Calculated properties

radium iridium oxide (Ra2IrO5) in Pnma was studied in r²SCAN+rVV10, where its maximum atomic magnetic moment μ_max equals 1.00 μ_B, its Js equals 0.00 T and its energy of the lowest non-ferromagnetic order relative to the ferromagnetic state equals -70 meV per magnetic atom. Within r²SCAN, barium protactinium telluride (Ba5Pa3Te12) in P-62m (remark: the magnetic order is undecided) is found to have a maximum atomic magnetic moment μ_max of 0.37 μ_B, a Js of 0.01 T, a magnitude of the spin polarization at the Fermi level of 100 % and an energy of the lowest non-ferromagnetic order relative to the ferromagnetic state of 0.0 meV per magnetic atom.